[PET-MAD-S 1.6 (machine-learned potential)] Ga₂Al₄As₅Sb (space group Cm, No. 8), S replacing As (SAs) (site 2 of 5), on 1 of 15 sublattice sites: substitution energy = -0.50 eV
[PBEsol] Pb₃SnS₄ (space group Cmmm, No. 65), Al replacing Pb (AlPb) (site 2 of 2), on 1 of 12 sublattice sites: substitution energy = -0.20 eV
[PET-OMat-S (machine-learned potential)] WRh₃ (space group P6₃/mmc, No. 194), Sn replacing W (SnW), on 1 of 6 sublattice sites: substitution energy = 0.27 eV
[vdW-DF-cx] A15 V₃Sb (space group Pm3̄n, No. 223), As replacing Sb (As_Sb), on 1 of 8 sublattice sites (remark: doubtful: it includes the strain energy of another functional's geometry): substitution energy = -0.82 eV
[r2SCAN] K₂PdF₆ (space group P3̄m1, No. 164), Cu replacing Pd (CuPd), on 1 of 6 sublattice sites: substitution energy = 1.33 eV
[HSE06] Au3InBi2 (space group C2/m), Mg substituting for In, 1 in 6: substitution energy = -0.35 eV
[rVV10] AuGaTe2 (space group P1), I substituting for Te (site 1 of 4), 1 in 12 (remark: doubtful): substitution energy = -0.38 eV
[LDA] Sr₂Fe₃O₃S₂ (space group Pbam, No. 55), N replacing S (NS), on 1 of 8 sublattice sites (remark: doubtful: it includes the strain energy of another functional's geometry): substitution energy = 2.17 eV
[r²SCAN+SOC] ZnGa₃Al₁₂ (space group P4/mmm, No. 123), Cd replacing Al (CdAl) (site 3 of 5), on 1 of 24 sublattice sites: substitution energy = 0.58 eV
[PET-OMAD-S (machine-learned potential)] Nb₃Te₄ (space group P6₃/m, No. 176), Br replacing Te (BrTe) (6-fold site), on 1 of 16 sublattice sites: substitution energy = 0.45 eV
[HSE06] La₈Bi₃Te₄Se (space group R3̄m, No. 166), W replacing Bi (WBi), on 1 of 6 sublattice sites: substitution energy = 5.35 eV
[HSE06] Pb₅SnTe₆ (space group P2/m, No. 10), Se replacing Te (SeTe) (site 2 of 4), on 1 of 12 sublattice sites (remark: doubtful: it includes the strain energy of another functional's geometry): substitution energy = -0.16 eV
[PET-OMat-S (machine-learned potential)] Ru₂Al₃ (space group I4/mmm, No. 139), As replacing Al (AsAl) (next to 9 Al and 5 Ru), on 1 of 27 sublattice sites: substitution energy = 0.18 eV
[r2SCAN] Ge₂SiN₄ (space group I4₁/amd, No. 141), In replacing Ge (InGe), on 1 of 8 sublattice sites: substitution energy = 2.89 eV
[vdW-DF2] CuHgF₅ (space group C2/m, No. 12), Al replacing Hg (AlHg), on 1 of 4 sublattice sites (remark: doubtful: it includes the strain energy of another functional's geometry): substitution energy = -9.10 eV
[PET-OMat-S (machine-learned potential)] Ti₂TaNbC₄ (space group I4/mmm, No. 139), Si replacing C (SiC) (next to 2 Nb, 2 Ta and 2 Ti), on 1 of 16 sublattice sites: substitution energy = 3.40 eV
[PBEsol] chalcopyrite CdGeAs2 (space group I-42d), Ru substituting for Ge, 1 in 8: substitution energy = 1.11 eV
[PBEsol] RhCoNi₄Al₆ (space group Pmm2, No. 25), Zn replacing Ni (ZnNi) (site 4 of 4), on 1 of 8 sublattice sites: substitution energy = 1.47 eV
[HSE06] CaPdAu (space group C2/m, No. 12), Cd replacing Au (CdAu), on 1 of 12 sublattice sites: substitution energy = 0.35 eV
[r2SCAN] BaSr2CaTe4 (space group P2/m), Cl substituting for Te (next to 2 Ba, 1 Ca and 3 Sr), 1 in 16: substitution energy = -0.10 eV
[r2SCAN] HfGe₅N₈ (space group R3̄m, No. 166), P replacing N (PN) (next to 4 Ge), on 1 of 16 sublattice sites: substitution energy = 2.08 eV
[r2SCAN] Pd₃Ag₂Sn (space group P2/m, No. 10), Zn replacing Pd (ZnPd) (next to 6 Ag, 4 Pd and 2 Sn), on 1 of 12 sublattice sites: substitution energy = 0.53 eV
[r2SCAN] Ba₃LaTa₂O₉ (space group P3̄m1, No. 164), Ti replacing Ta (TiTa), on 1 of 6 sublattice sites: substitution energy = -1.63 eV
[PBEsol] Pb₄Sn₃Se₂Te₅ (space group Cm, No. 8), Sb replacing Pb (SbPb) (site 4 of 4), on 1 of 12 sublattice sites: substitution energy = 1.10 eV